We ran r2SCAN with HSE06 band edges on a Sn-on-In antisite in SnIn₂O₅ in No. 63 (optimal growth conditions for forming the defect) and found that its formation energy with Fermi level at valence band top (charge +1) is -2.96 eV and its formation energy with Fermi level at valence band top (charge 0) is -0.07 eV.
When a (010) slab of SiTe in No. 36 (outermost layer Te, subsurface Si, from the bulk band edges) is calculated with r2SCAN+rVV10, the electron affinity is 4.03 eV.
We ran r2SCAN+rVV10 with HSE06 band edges on a Ta-on-Cu antisite in TaCu₂AgSe₄ in No. 111 and found that its zero phonon line (electron capture at charge +1) is 1.28 eV, its relaxation energy (electron capture at charge +1) is 0.03 eV, its emission peak if radiative (electron capture at charge +1) is 1.25 eV and its emission width at 300 K (electron capture at charge +1) is 0.09 eV.
When diffusion of interstitial Au in bulk 2H-WS₂ (q = +1) is calculated with r²SCAN (remark: r2SCAN's barrier changed by -0.10 eV from the smaller supercell to the larger, so it may not be converged in the cell's size; this method missed its lab check), the migration barrier (within the (0 0 1) plane) is 0.29 eV.
We ran r2SCAN+rVV10 with HSE06 band edges on Bi3SbTe6 in R-3m and found that its p type limit above valence band is -0.26 eV and its n type limit below conduction band is 0.00 eV.
When a (001) slab of BiLaBa₂O₆ in No. 12 (outermost layer half a layer of La, subsurface O, from the bulk band edges) is calculated with r²SCAN, the ionization energy is 3.58 eV.
When Sb₂S₃ in No. 11 is calculated with HSE, the theoretical layer band gap is 1.59 eV.
When a (101) slab of ordered CaPt₂Ga₁.₅Al₀.₅ in No. 115 (outermost layer half a layer of Ca, subsurface PtGa) is calculated with r²SCAN, the work function is 3.28 eV.
We ran r²SCAN on a (101̄1) slab of Pt₃Ru₂ in No. 166 (outermost layer Pt, subsurface Ru, Pt and Ru) and found that its surface energy is 2.44 J/m2.
When a (110) slab of SrLaO₄ in No. 8 (outermost layer Sr, subsurface O, from the bulk band edges) is calculated with HSE, the ionization energy is 3.89 eV.
We ran r2SCAN with HSE06 band edges on Sn-site Sb in ordered ZnSnAs₀.₅P₁.₅ in No. 5 (optimal growth conditions for forming the defect) and found that its formation energy with Fermi level at valence band top (charge +1) is 0.33 eV, its formation energy with Fermi level at valence band top (charge 0) is 1.43 eV and its formation energy with Fermi level at valence band top (charge -1) is 2.89 eV.
We ran r²SCAN on a (010) slab of KMgPO₄·H₂O in No. 31 (outermost layer K, subsurface O) and found that its surface energy is 0.46 J/m2.
When a single manganese impurity atom in isoferroplatinum (Pt₃Fe) is calculated with r²SCAN (remark: it replaces Fe; with a chemical potential of -0.96 eV for the replaced atom), the heat of solution from its element is -1.82 eV.
When a (131) slab of Ni₅Si in No. 65 (outermost layer Ni₅Si, subsurface Ni₅Si) is calculated with r²SCAN, the tensile surface stress averaged over directions is 2.9 N/m.
When a (001) slab of ordered Ta₀.₅Nb₀.₅SiAs in No. 99 (outermost layer As, subsurface Nb and, on the other side, outermost layer As, subsurface Ta) is calculated with r²SCAN, the mean surface energy is 0.94 J/m² and the mean tensile surface stress averaged over directions is 2.1 N/m.
We ran r2SCAN+rVV10 on a (100) slab of NbOI₂ in No. 5 (outermost layer I, subsurface I and Nb₂O₂, from the bulk band edges) and found that its ionization energy is 5.47 eV.
We ran r²SCAN on the (100) surface of YMg4Cu in Cmmm (ending in 2 Mg over 2 Mg, Y, 2 Cu and 2 Mg) and found that its tensile surface stress averaged over directions is 0.7 N/m.
We ran HSE on Mg-site Li in MgCu₂GeTe₄ in No. 121 and found that its transition level above valence band (0/-1) is 0.05 eV and its transition level below conduction band (0/-1) is 0.83 eV.
We ran r2SCAN+rVV10 with HSE06 band edges on Sn on La's site in La3CuSnSe7 in P63 and found that its unpaired electrons (charge +1) is 0.00, its unpaired electrons (charge 0) is 1 and its unpaired electrons (charge -1) is 0.00.
We ran HSE on a substitutional Sn atom in cubic diamond (C) and found that its transition level above valence band (+1/0) is 0.24 eV and its transition level below conduction band (+1/0) is 5.07 eV.
When a H interstitial defect in PdI₂O₆ in No. 61 (equilibrated with the crystal's decomposition phases) is calculated with r2SCAN+rVV10 with HSE06 band edges, the formation energy with Fermi level in mid gap is 1.00 eV.
When a (101) slab of AlCu₃Se₄ in No. 121 (outermost layer Cu, subsurface Se, Cu, Se and Al) is calculated with r²SCAN, the work function is 5.55 eV.
When a (101̄1) slab of Pb₈InRb₅ in No. 166 (outermost layer half a layer of Rb, subsurface Rb and Pb, from the bulk band edges) is calculated with HSE, the ionization energy is 2.46 eV.
When As-site S in BaGe₂As₂ in No. 105 (optimal growth conditions for forming the defect) is calculated with r2SCAN+rVV10 with HSE06 band edges, the formation energy with Fermi level in mid gap is 1.36 eV.
When interstitial Br in NaBr·2H2O in P21/c is calculated with r2SCAN+rVV10 with HSE06 band edges, the transition level above valence band (+1/0) is 1.82 eV, the transition level below conduction band (+1/0) is 3.92 eV, the transition level above valence band (0/-1) is 2.10 eV and the transition level below conduction band (0/-1) is 3.64 eV.
We ran r²SCAN on a (010) slab of Cu₃PSe₂S₂ in No. 31 (outermost layer Cu₂S₂, subsurface CuPSe) and found that its outer atoms move out from slab middle (S) is 0.08 Å and its outer atoms move out from slab middle (Cu) is -0.67 Å.
We ran r2SCAN with HSE06 band edges on a Ta-on-Sr antisite in Ta₂Sr₄O₉ in No. 176 (2b site (0, 0, 0)) (remark: From another starting structure this defect rearranged the whole cell, so a lower form exists, its energies are upper limits, and its levels may be wrong) and found that its transition level above valence band (+3/+2) is 4.21 eV, its transition level below conduction band (+3/+2) is 1.68 eV, its transition level above valence band (+2/+1) is 4.50 eV, its transition level below conduction band (+2/+1) is 1.39 eV, its transition level above valence band (+1/0) is 4.87 eV and its transition level below conduction band (+1/0) is 1.02 eV.
We ran r²SCAN on the (110) surface of Sc5In2Te2 in Cmce (ending in half a plane of Sc over Sc and In) and found that its moment within spheres of topmost atoms (Sc) is 0.64 μB.
When C on Al's site next to F on O's site in alpha-Al2O3 in R-3c is calculated with HSE (remark: C_Al–F_O(-3) has rearranged away from the named sites; C_Al–F_O can rearrange into a lower defect; the host may rearrange around C_Al(-3)), the binding energy (positive if they attract) (C_Al(-3) + F_O(0) → C_Al–F_O(-3)) is 5.18 eV.
When an O self-interstitial in Ga₂SrO₄ in No. 4 is calculated with HSE (remark: further charges may be stable), the transition level above valence band (+2/+1) is 0.77 eV, the transition level below conduction band (+2/+1) is 4.04 eV, the transition level above valence band (+1/0) is 1.48 eV, the transition level below conduction band (+1/0) is 3.33 eV, the transition level above valence band (0/-2) is 3.00 eV and the transition level below conduction band (0/-2) is 1.81 eV.
We ran r²SCAN on the (131) surface of LaCoGe2 in Cmcm (ending in Co over Ge) and found that its moment within spheres of topmost atoms (Co) is 1.66 μB.
We ran r2SCAN with HSE06 band edges on As vacancy in chalcopyrite ZnGeAs2 in I-42d (remark: further charges may be stable) and found that its unpaired electrons (charge 0) is 1 and its unpaired electrons (charge -1) is 0.00.